gaseous InCl2(NEtMe), name: dichloro(ethylmethylamido)indium | G0W0@ωB97X-D3(BJ)//ωB97X-D3(BJ) | binding energy of occupied level 1 counted down from the HOMO, degenerate levels counted once: 8.8 eV
gaseous B(NH2)(NHtBu)2, name: aminobis(tert-butylamino)borane | G0W0@ωB97X-D3(BJ)//ωB97X-D3(BJ) | binding energy of occupied level 1 counted down from the HOMO, degenerate levels counted once: 8.2 eV | binding energy of occupied level 2 counted down from the HOMO, degenerate levels counted once: 8.7 eV | binding energy of occupied level 3 counted down from the HOMO, degenerate levels counted once: 10.8 eV | binding energy of occupied level 4 counted down from the HOMO, degenerate levels counted once: 11.4 eV | binding energy of occupied level 5 counted down from the HOMO, degenerate levels counted once: 12.1 eV | binding energy of occupied level 6 counted down from the HOMO, degenerate levels counted once: 12.4 eV
gaseous Mo(Me-amd)2, name: bis(N,N'-dimethylacetamidinato)molybdenum | G0W0@ωB97X-D3(BJ)//ωB97X-D3(BJ) (remark: not checked against measurements) | binding energy of occupied level 1 counted down from the HOMO, degenerate levels counted once: 5.9 eV | binding energy of occupied level 2 counted down from the HOMO, degenerate levels counted once: 6.3 eV | binding energy of occupied level 3 counted down from the HOMO, degenerate levels counted once: 6.7 eV | binding energy of occupied level 4 counted down from the HOMO, degenerate levels counted once: 6.9 eV | binding energy of occupied level 5 counted down from the HOMO, degenerate levels counted once: 7.4 eV | binding energy of occupied level 6 counted down from the HOMO, degenerate levels counted once: 7.7 eV
gaseous SiH2(OMe2), name: (dimethyl ether)dihydridosilicon | G0W0@ωB97X-D3(BJ)//ωB97X-D3(BJ) | binding energy of occupied level 1 counted down from the HOMO, degenerate levels counted once: 7.7 eV | binding energy of occupied level 2 counted down from the HOMO, degenerate levels counted once: 10.8 eV | binding energy of occupied level 3 counted down from the HOMO, degenerate levels counted once: 12.3 eV | binding energy of occupied level 4 counted down from the HOMO, degenerate levels counted once: 13.8 eV | binding energy of occupied level 5 counted down from the HOMO, degenerate levels counted once: 14.8 eV | binding energy of occupied level 6 counted down from the HOMO, degenerate levels counted once: 15.4 eV
gaseous Ti(iPr)(OMe)3, name: isopropyltrimethoxotitanium | G0W0@ωB97X-D3(BJ)//ωB97X-D3(BJ) (remark: not checked against measurements) | binding energy of occupied level 1 counted down from the HOMO, degenerate levels counted once: 8.4 eV | binding energy of occupied level 2 counted down from the HOMO, degenerate levels counted once: 10.3 eV | binding energy of occupied level 3 counted down from the HOMO, degenerate levels counted once: 10.6 eV | binding energy of occupied level 4 counted down from the HOMO, degenerate levels counted once: 11.1 eV | binding energy of occupied level 5 counted down from the HOMO, degenerate levels counted once: 11.8 eV | binding energy of occupied level 6 counted down from the HOMO, degenerate levels counted once: 13.3 eV
gaseous GeMe3(iPr), name: isopropyltrimethylgermane | G0W0@ωB97X-D3(BJ)//ωB97X-D3(BJ) | binding energy of occupied level 1 counted down from the HOMO, degenerate levels counted once: 9.6 eV | binding energy of occupied level 2 counted down from the HOMO, degenerate levels counted once: 10.4 eV | binding energy of occupied level 3 counted down from the HOMO, degenerate levels counted once: 12.1 eV | binding energy of occupied level 4 counted down from the HOMO, degenerate levels counted once: 12.1 eV | binding energy of occupied level 5 counted down from the HOMO, degenerate levels counted once: 13.6 eV | binding energy of occupied level 6 counted down from the HOMO, degenerate levels counted once: 14.0 eV
gaseous BH(OMe)2, name: dimethoxyborane | G0W0@ωB97X-D3(BJ)//ωB97X-D3(BJ) | binding energy of occupied level 1 counted down from the HOMO, degenerate levels counted once: 11.1 eV | binding energy of occupied level 2 counted down from the HOMO, degenerate levels counted once: 11.8 eV | binding energy of occupied level 3 counted down from the HOMO, degenerate levels counted once: 12.3 eV | binding energy of occupied level 4 counted down from the HOMO, degenerate levels counted once: 12.4 eV | binding energy of occupied level 5 counted down from the HOMO, degenerate levels counted once: 13.7 eV | binding energy of occupied level 6 counted down from the HOMO, degenerate levels counted once: 15.2 eV
gaseous MoCl5(NHtBu), name: (tert-butylamido)pentachloromolybdenum | G0W0@ωB97X-D3(BJ)//ωB97X-D3(BJ) (remark: not checked against measurements) | binding energy of occupied level 1 counted down from the HOMO, degenerate levels counted once: 10.2 eV | binding energy of occupied level 2 counted down from the HOMO, degenerate levels counted once: 10.5 eV | binding energy of occupied level 3 counted down from the HOMO, degenerate levels counted once: 10.7 eV | binding energy of occupied level 4 counted down from the HOMO, degenerate levels counted once: 11.1 eV | binding energy of occupied level 5 counted down from the HOMO, degenerate levels counted once: 11.5 eV | binding energy of occupied level 6 counted down from the HOMO, degenerate levels counted once: 12.1 eV